Calculated properties

[r2SCAN meta-GGA] Nb3V2Te4 in Cm: calculated bandgap energy = 0.00 eV
[PBE0] Cs2LaF5 in Pnma: calculated bandgap energy = 8.61 eV
[HSE06 hybrid DFT] Li3Mn4CuP4 in No. 129: calculated bandgap energy = 0.61 eV
[r²SCAN+rVV10] GeSb2S4 in No. 166: calculated bandgap energy = 0.58 eV